Relaxed structures from a DFT study of interstitial Zn at the As core of the Frank partial of vacancy type in GaAs (F-43m)

They can include metastable forms and reference structures, such as a clean host or a free molecule. Learned potentials proposed many of the starting structures, and made any amorphous part.

The defect in the dipole's cell (As308Ga308Zn, charge +1, net moment 1 μB), relaxed in r2SCAN:
617
Lattice="21.3215 -21.2769 -1.8854 20.0624 21.2769 1.9412 0 0 16.0337" pbc="T T T"
Ga 10.265 -3.684 -0.059
As 26.289 -8.582 0.043
Ga 28.532 -7.607 0.024
Ga 14.813 -7.402 0.047
Ga 7.856 -6.665 0.038
As 21.71 -5.312 0.042
As 28.51 -5.2 0.029
As 14.849 -4.967 0.03
Ga 24.01 -4.544 0.04
Ga 17.195 -4.339 0.04
As 7.899 -4.194 0.022
Ga 30.555 -3.879 0.045
Ga 3.347 -2.962 0.03
As 24.105 -2.11 0.033
Ga 29.545 -1.697 0.039
Ga 19.57 -1.174 0.046
Ga 26.367 -1.222 0.025
As 3.493 -0.476 0.044
As 19.104 -18.347 0.094
Ga 21.488 -17.582 0.099
As 21.578 -15.12 0.078
Ga 23.932 -14.338 0.076
Ga 16.943 -14.108 0.077
As 23.966 -11.875 0.06
As 17 -11.643 0.064
Ga 19.345 -10.954 0.063
Ga 26.283 -11.039 0.051
Ga 12.429 -10.414 0.071
As 19.379 -8.504 0.052
As 12.445 -7.958 0.075
Ga 21.7 -7.758 0.05
As 33.07 -7.46 0.05
Ga 35.273 -6.265 0.066
As 35.28 -3.739 0.059
Ga 37.638 -2.855 0.062
As 17.252 -1.916 0.055
As 37.71 -0.359 0.053
Zn 12.357 2.213 1.725
Ga 9.512 7.524 1.944
As 9.544 10.001 1.921
Ga 11.683 11.328 1.947
Ga 29.684 -10.609 2.042
As 29.756 -8.148 2.045
Ga 25.15 -7.766 2.048
As 8.96 -7.572 2.05
As 25.153 -5.316 2.041
As 18.296 -5.19 2.047
Ga 20.611 -4.458 2.045
Ga 27.41 -4.383 2.032
As 31.89 -4.272 2.049
Ga 13.711 -4.037 1.99
As 4.499 -3.84 2.031
Ga 6.888 -3.182 2.029
As 20.692 -2.021 2.041
As 27.73 -1.953 2.032
As 13.653 -1.597 1.955
Ga 23 -1.251 2.039
Ga 16.068 -1.058 2.02
As 7.168 -0.659 2.026
As 34.068 -0.309 2.045
Ga 4.802 0.316 2.023
Ga 31.879 0.991 2.031
As 23.002 1.176 2.039
Ga 25.307 1.954 2.032
Ga 18.467 2.094 2.033
As 4.955 2.817 2.026
As 32.157 3.473 2.022
Ga 34.541 4.026 2.025
As 25.304 4.36 2.025
Ga 27.649 4.926 2.02
Ga 20.827 5.3 2.03
As 7.356 6.189 1.984
As 34.65 6.513 2.012
As 27.724 7.358 2.007
As 14.046 7.632 1.983
As 20.84 7.739 2.002
Ga 30.103 7.858 2.008
Ga 23.156 8.475 2.002
Ga 16.302 8.567 1.985
As 30.123 10.315 1.997
As 23.182 10.918 1.988
As 16.294 11.013 1.97
Ga 25.522 11.594 1.991
Ga 18.602 11.857 1.976
As 25.553 14.041 1.978
As 18.63 14.314 1.965
Ga 20.971 15.098 1.971
As 21.04 17.558 1.962
As 22.672 -18.409 2.11
Ga 17.935 -17.495 2.096
As 25.109 -15.146 2.085
As 18.06 -15.017 2.081
Ga 20.419 -14.281 2.082
Ga 27.446 -14.284 2.078
As 20.478 -11.818 2.067
As 27.473 -11.782 2.062
As 13.546 -11.342 2.065
Ga 22.813 -11.047 2.064
Ga 15.898 -10.727 2.066
As 22.842 -8.589 2.052
As 15.925 -8.276 2.055
Ga 18.271 -7.629 2.053
Ga 11.312 -6.974 2.05
Ga 31.892 -6.781 2.056
As 11.319 -4.483 2.051
Ga 34.056 -2.936 2.055
Ga 38.949 0.451 2.055
As 16.162 1.34 2.051
Ga 7.346 3.631 2.061
As 18.533 4.524 2.051
Ga 13.969 5.228 2.125
As 11.595 4.528 2.416
As 12.676 1.486 3.906
As 10.815 6.899 3.881
As 12.447 -7.942 4.032
Ga 28.513 -7.576 4.045
Ga 14.805 -7.355 4.042
As 21.714 -5.314 4.047
As 28.5 -5.179 4.044
As 14.823 -4.905 4.02
Ga 24.015 -4.547 4.046
Ga 17.181 -4.321 4.039
Ga 30.556 -3.876 4.049
Ga 3.35 -2.962 4.03
As 24.108 -2.114 4.044
As 17.23 -1.898 4.011
Ga 29.545 -1.696 4.02
Ga 19.553 -1.165 4.023
Ga 26.372 -1.23 4.045
As 3.5 -0.477 4.005
Ga 1.158 0.395 4
As 30.541 0.498 4.039
Ga 35.36 0.512 4.04
As 26.408 1.15 4.043
Ga 21.854 2.018 4.027
As 35.617 3.043 4.034
Ga 3.735 3.656 4.013
As 28.738 4.118 4.042
As 21.916 4.451 4.037
Ga 31.126 4.476 4.038
Ga 24.224 5.191 4.044
As 31.21 6.934 4.017
Ga 33.574 7.475 4.018
As 24.27 7.62 4.005
As 17.425 7.781 4.005
Ga 12.828 8.287 3.972
Ga 26.611 8.272 3.99
Ga 19.726 8.584 4.006
As 12.888 10.722 3.961
As 26.641 10.706 3.988
As 19.742 11.031 3.986
Ga 29.016 11.243 3.998
Ga 15.124 11.776 3.974
Ga 22.07 11.792 3.989
As 22.114 14.249 3.977
As 15.147 14.252 3.96
Ga 24.467 14.961 3.984
Ga 17.464 15.129 3.966
As 17.502 17.597 3.955
Ga 19.869 18.397 3.962
As 19.968 20.873 3.952
As 19.103 -18.348 4.105
Ga 21.487 -17.585 4.114
As 21.575 -15.122 4.091
Ga 23.928 -14.341 4.091
Ga 16.942 -14.114 4.081
As 23.96 -11.877 4.072
As 17.001 -11.649 4.066
Ga 19.346 -10.955 4.068
Ga 26.273 -11.036 4.066
Ga 12.437 -10.399 4.053
As 26.283 -8.578 4.056
As 19.381 -8.505 4.056
Ga 21.704 -7.759 4.055
As 33.07 -7.448 4.067
Ga 7.847 -6.657 4.054
Ga 35.274 -6.257 4.073
As 7.88 -4.185 4.058
As 35.28 -3.734 4.06
Ga 37.637 -2.852 4.07
Ga 12.668 -0.863 4.124
As 37.709 -0.356 4.058
As 19.546 1.265 4.05
Ga 15.016 2.136 4.068
As 8.505 2.63 4.093
As 15.135 4.522 4.112
Ga 17.411 5.351 4.051
Ga 10.244 -3.678 4.163
Ga 8.236 0.114 4.153
Ga 10.928 3.199 4.425
As 10.315 -1.267 4.798
Ga 28.622 1.828 4.796
Ga 9.508 7.457 5.867
As 9.559 9.975 5.911
Ga 29.684 -10.609 6.026
As 15.92 -8.28 6.039
As 29.759 -8.143 6.043
As 18.288 -5.194 6.039
Ga 20.603 -4.462 6.044
As 4.464 -3.853 6.043
As 20.658 -2.027 6.036
As 27.752 -1.949 6.045
Ga 22.973 -1.261 6.04
Ga 16.204 -1.048 6.046
Ga 4.658 0.344 6.037
Ga 31.937 0.87 6.041
As 22.943 1.166 6.029
Ga 25.224 1.912 6.029
As 4.931 2.828 6.021
As 32.154 3.409 6.03
Ga 34.526 4.017 6.035
As 25.345 4.341 6.027
Ga 27.675 5.059 6.024
Ga 20.807 5.293 6.039
As 7.334 6.184 5.953
As 34.648 6.504 6.025
As 27.71 7.456 6.013
As 13.989 7.563 5.984
As 20.852 7.733 6.004
Ga 30.107 7.879 6.015
Ga 16.249 8.529 6.006
Ga 23.166 8.477 6.007
As 30.132 10.332 6.005
As 23.183 10.917 5.994
As 16.282 10.988 5.982
Ga 11.677 11.34 5.96
Ga 25.527 11.575 5.998
Ga 18.591 11.846 5.987
As 25.552 14.028 5.99
As 18.626 14.307 5.973
Ga 20.967 15.095 5.978
As 21.041 17.557 5.966
As 22.68 -18.407 6.125
Ga 17.931 -17.495 6.104
As 25.121 -15.143 6.099
As 18.056 -15.017 6.088
Ga 20.413 -14.281 6.09
Ga 27.47 -14.295 6.085
As 20.476 -11.818 6.074
As 27.477 -11.788 6.069
As 13.537 -11.321 6.07
Ga 22.808 -11.045 6.073
Ga 15.895 -10.729 6.061
As 22.841 -8.587 6.06
Ga 25.148 -7.761 6.059
As 8.967 -7.585 6.056
Ga 18.265 -7.631 6.054
Ga 11.352 -7.108 6.066
Ga 31.887 -6.763 6.064
As 25.155 -5.312 6.051
As 11.408 -4.681 6.066
Ga 27.411 -4.375 6.051
As 31.886 -4.255 6.06
Ga 13.754 -4.063 6.068
Ga 6.829 -3.173 6.062
Ga 34.071 -2.946 6.065
As 13.867 -1.635 6.093
As 6.917 -0.636 6.087
As 34.129 -0.337 6.054
Ga 38.957 0.449 6.063
As 16.101 1.357 6.112
Ga 18.421 2.105 6.063
Ga 7.339 3.636 6.065
As 18.505 4.532 6.065
Ga 13.889 5.132 6.119
As 12.044 3.573 6.533
As 10.378 -1.197 7.32
Ga 28.622 1.83 7.266
As 10.645 6.968 7.928
As 21.713 -5.315 8.047
As 14.86 -4.995 8.04
As 7.914 -4.178 8.04
Ga 10.277 -3.629 7.966
Ga 3.347 -2.959 8.048
As 24.11 -2.113 8.039
Ga 26.372 -1.224 8.035
Ga 12.712 -0.603 8.024
Ga 8.334 0.218 7.96
Ga 1.153 0.397 8.04
As 30.537 0.501 8.04
As 19.595 1.249 8.029
As 26.41 1.155 8.02
Ga 21.888 2.014 8.043
As 35.615 3.04 8.041
Ga 3.75 3.658 8.023
As 28.738 4.122 8.011
As 21.927 4.448 8.034
Ga 31.127 4.478 8.018
Ga 24.231 5.191 8.013
As 31.211 6.936 8.018
Ga 33.571 7.489 8.022
As 24.268 7.619 8.016
As 17.451 7.783 7.998
Ga 12.815 8.231 7.979
Ga 26.609 8.268 8.035
Ga 19.745 8.586 8.002
As 12.867 10.686 7.969
As 26.635 10.701 8.013
As 19.749 11.032 7.991
Ga 29.008 11.237 8.008
Ga 15.108 11.765 7.977
Ga 22.073 11.791 7.996
As 15.14 14.248 7.968
As 22.108 14.245 7.985
Ga 24.457 14.953 7.989
Ga 17.461 15.128 7.973
As 17.503 17.598 7.963
Ga 19.875 18.4 7.969
As 19.992 20.877 7.96
As 19.098 -18.347 8.113
Ga 21.48 -17.581 8.118
As 21.572 -15.119 8.097
Ga 23.923 -14.334 8.094
Ga 16.943 -14.109 8.088
As 23.959 -11.872 8.08
As 17.001 -11.645 8.069
Ga 19.345 -10.955 8.074
Ga 26.273 -11.032 8.071
Ga 12.429 -10.417 8.088
As 26.284 -8.575 8.065
As 19.38 -8.506 8.058
As 12.447 -7.963 8.091
Ga 21.702 -7.759 8.061
Ga 28.522 -7.59 8.059
Ga 14.819 -7.421 8.053
As 33.066 -7.441 8.074
Ga 7.863 -6.65 8.055
Ga 35.273 -6.257 8.085
As 28.503 -5.188 8.057
Ga 24.013 -4.546 8.051
Ga 17.2 -4.344 8.052
Ga 30.554 -3.875 8.068
As 35.279 -3.733 8.078
Ga 37.638 -2.853 8.079
As 17.256 -1.925 8.06
Ga 29.544 -1.693 8.061
Ga 19.57 -1.182 8.058
As 3.489 -0.473 8.061
As 37.71 -0.358 8.07
Ga 35.36 0.511 8.066
As 8.581 2.851 8.07
As 15.128 4.523 8.13
Ga 17.402 5.355 8.081
Ga 14.982 2.117 8.186
Ga 10.665 4.504 8.269
As 12.616 1.742 8.785
Ga 9.436 7.62 9.897
Ga 13.737 -4.139 10.029
As 4.5 -3.839 10.048
Ga 6.888 -3.176 10.041
As 20.71 -2.032 10.043
As 13.716 -1.741 9.998
Ga 23.014 -1.254 10.049
Ga 16.096 -1.096 10.049
As 7.161 -0.658 10.024
Ga 4.801 0.317 10.038
Ga 31.876 0.992 10.049
As 23.031 1.172 10.033
As 16.285 1.298 10.049
Ga 25.329 1.955 10.038
Ga 18.551 2.091 10.046
As 4.956 2.819 10.043
As 32.156 3.474 10.039
Ga 7.356 3.619 10.047
Ga 34.54 4.026 10.042
As 25.309 4.361 10.036
Ga 27.652 4.926 10.035
Ga 20.844 5.304 10.041
As 7.343 6.198 9.995
As 34.65 6.512 10.028
As 27.725 7.359 10.023
As 14.088 7.664 9.97
As 20.849 7.742 10.016
Ga 30.103 7.858 10.024
Ga 23.164 8.48 10.018
Ga 16.339 8.588 9.995
As 9.514 10.07 9.951
As 30.123 10.314 10.013
As 23.187 10.922 10.004
As 16.306 11.028 9.984
Ga 11.678 11.354 9.963
Ga 25.527 11.6 10.007
Ga 18.613 11.866 9.991
As 25.56 14.048 9.995
As 18.635 14.321 9.981
Ga 20.974 15.102 9.988
As 21.041 17.561 9.98
As 22.669 -18.41 10.126
Ga 17.932 -17.494 10.114
As 25.103 -15.146 10.102
As 18.057 -15.015 10.098
Ga 20.415 -14.279 10.101
Ga 27.436 -14.28 10.082
As 20.473 -11.816 10.084
As 27.462 -11.779 10.083
As 13.547 -11.349 10.08
Ga 22.807 -11.044 10.083
Ga 15.903 -10.745 10.077
Ga 29.667 -10.597 10.082
As 22.836 -8.586 10.07
As 15.934 -8.302 10.059
As 29.75 -8.139 10.08
Ga 25.145 -7.763 10.069
As 8.958 -7.576 10.065
Ga 18.276 -7.641 10.064
Ga 11.31 -6.985 10.065
Ga 31.89 -6.775 10.083
As 25.148 -5.312 10.06
As 18.31 -5.206 10.051
As 11.329 -4.5 10.058
Ga 20.621 -4.467 10.055
Ga 27.404 -4.376 10.059
As 31.887 -4.267 10.073
Ga 34.055 -2.933 10.075
As 27.726 -1.947 10.054
As 34.066 -0.308 10.063
Ga 38.947 0.451 10.074
As 18.557 4.519 10.052
Ga 13.997 5.274 10.149
As 11.568 4.786 10.628
As 12.802 1.448 11.342
As 10.831 6.905 11.759
Ga 12.888 8.29 11.948
As 12.451 -7.957 12.045
As 14.866 -4.995 12.029
Ga 3.347 -2.965 12.044
As 17.281 -1.937 12.018
Ga 29.542 -1.694 12.041
Ga 19.592 -1.186 12.035
As 3.496 -0.48 12.018
Ga 1.155 0.394 12.017
As 19.646 1.245 12.035
Ga 21.926 2.018 12.032
Ga 15.097 2.097 11.983
Ga 3.732 3.654 12.022
As 21.936 4.452 12.047
As 31.209 6.931 12.034
Ga 33.573 7.47 12.035
As 24.275 7.624 12.022
As 17.441 7.778 12.016
Ga 26.615 8.274 12.006
Ga 19.74 8.586 12.022
As 12.888 10.719 11.97
As 26.641 10.707 12.004
As 19.747 11.033 12.001
Ga 29.016 11.241 12.014
Ga 15.13 11.774 11.986
Ga 22.075 11.794 12.005
As 15.146 14.25 11.975
As 22.117 14.251 11.994
Ga 24.47 14.963 12
Ga 17.465 15.127 11.983
As 17.5 17.596 11.972
Ga 19.867 18.396 11.979
As 19.965 20.873 11.97
As 19.103 -18.347 12.122
Ga 21.487 -17.584 12.131
As 21.574 -15.122 12.109
Ga 23.927 -14.34 12.109
Ga 16.941 -14.115 12.101
As 23.955 -11.876 12.092
As 16.999 -11.651 12.088
Ga 19.343 -10.957 12.088
Ga 26.267 -11.037 12.088
Ga 12.435 -10.41 12.069
As 26.278 -8.577 12.077
As 19.38 -8.507 12.076
Ga 21.701 -7.759 12.075
Ga 28.507 -7.575 12.076
As 33.072 -7.466 12.082
Ga 14.823 -7.421 12.061
Ga 7.854 -6.652 12.069
Ga 35.274 -6.265 12.09
As 21.713 -5.314 12.067
As 28.494 -5.178 12.07
Ga 24.013 -4.545 12.067
Ga 17.209 -4.354 12.052
As 7.896 -4.177 12.068
Ga 30.551 -3.875 12.074
As 35.279 -3.739 12.077
Ga 37.636 -2.854 12.087
As 24.108 -2.112 12.064
Ga 26.37 -1.225 12.066
Ga 12.703 -0.846 12.053
As 37.707 -0.358 12.076
Ga 8.229 0.09 12.145
As 30.538 0.5 12.058
Ga 35.358 0.512 12.058
As 26.404 1.154 12.065
As 8.55 2.592 12.071
As 35.614 3.043 12.052
As 28.736 4.115 12.061
As 15.197 4.488 12.086
Ga 31.124 4.474 12.056
Ga 24.238 5.195 12.058
Ga 17.463 5.347 12.055
Ga 10.266 -3.675 12.157
Ga 11.04 2.957 12.156
As 10.343 -1.248 12.772
Ga 28.618 1.826 12.82
As 7.329 6.152 13.948
Ga 9.525 7.354 13.878
As 9.587 9.892 13.892
Ga 29.715 -10.673 14.028
As 29.773 -8.192 14.048
Ga 13.777 -4.131 14.031
As 13.928 -1.714 13.967
Ga 16.257 -1.077 14.041
Ga 4.654 0.334 14.047
As 16.257 1.328 13.992
Ga 18.544 2.101 14.019
As 4.941 2.818 14.021
As 32.153 3.409 14.049
Ga 7.353 3.608 14.033
As 25.345 4.342 14.048
Ga 27.675 5.059 14.044
As 34.646 6.503 14.043
As 13.987 7.538 13.985
As 27.709 7.455 14.031
As 20.861 7.739 14.024
Ga 30.105 7.875 14.032
Ga 16.26 8.52 14.013
Ga 23.174 8.483 14.025
As 30.13 10.327 14.021
As 23.188 10.922 14.012
As 16.28 10.979 13.995
Ga 11.684 11.316 13.974
Ga 25.532 11.579 14.015
Ga 18.592 11.841 14.002
As 25.558 14.032 14.006
As 18.624 14.303 13.989
Ga 20.966 15.092 13.994
As 21.038 17.554 13.983
As 22.688 -18.409 14.137
Ga 17.932 -17.495 14.123
As 25.132 -15.148 14.111
As 18.056 -15.016 14.108
Ga 20.413 -14.28 14.109
Ga 27.487 -14.308 14.106
As 20.474 -11.817 14.095
As 27.485 -11.804 14.079
As 13.536 -11.323 14.089
Ga 22.806 -11.044 14.093
Ga 15.896 -10.738 14.09
As 22.837 -8.586 14.082
As 15.924 -8.293 14.078
Ga 25.144 -7.76 14.079
As 8.967 -7.588 14.07
Ga 18.268 -7.637 14.079
Ga 11.353 -7.12 14.075
Ga 31.889 -6.781 14.078
As 25.151 -5.31 14.072
As 18.294 -5.201 14.07
As 11.416 -4.693 14.064
Ga 20.608 -4.465 14.07
Ga 27.406 -4.37 14.073
As 31.888 -4.269 14.075
As 4.461 -3.857 14.056
Ga 6.828 -3.188 14.071
Ga 34.071 -2.952 14.081
As 20.668 -2.03 14.065
As 27.746 -1.944 14.068
Ga 22.98 -1.259 14.064
As 6.915 -0.652 14.088
As 34.127 -0.34 14.071
Ga 38.956 0.449 14.081
Ga 31.936 0.869 14.06
As 22.95 1.168 14.064
Ga 25.229 1.914 14.059
Ga 34.525 4.016 14.054
As 18.545 4.53 14.07
Ga 14.031 5.109 14.103
Ga 20.838 5.3 14.052
As 11.993 3.616 14.346
As 10.32 -1.259 15.292
Ga 28.619 1.829 15.292
As 12.868 1.662 15.57
Ga 12.668 -0.801 15.807
As 10.671 6.856 15.934
Ga 8.301 0.192 15.975
Ga 15.213 2.154 16.005
Ga 3.763 3.655 16.034
As 28.737 4.123 16.031
Ga 31.126 4.477 16.037
Ga 24.23 5.19 16.036
As 31.21 6.935 16.036
Ga 33.57 7.488 16.04
As 24.267 7.619 16.035
As 17.448 7.794 16.018
Ga 12.824 8.183 16
Ga 19.747 8.591 16.02
As 12.866 10.649 15.981
As 26.634 10.699 16.031
As 19.748 11.034 16.009
Ga 29.007 11.234 16.024
Ga 15.104 11.749 15.994
Ga 22.073 11.791 16.013
As 15.139 14.236 15.983
As 22.107 14.244 16.002
Ga 24.456 14.95 16.004
Ga 17.459 15.121 15.99
As 17.501 17.593 15.979
Ga 19.874 18.397 15.986
As 19.991 20.875 15.977
Ga 1.155 0.396 16.055
As 30.537 0.499 16.058
Ga 35.36 0.509 16.083
As 26.405 1.156 16.052
As 19.577 1.257 16.065
Ga 21.876 2.016 16.076
As 8.524 2.815 16.078
As 35.615 3.039 16.058
As 21.925 4.449 16.06
As 15.181 4.541 16.144
Ga 17.454 5.373 16.083
Ga 26.608 8.267 16.052
Ga 10.581 4.36 16.215
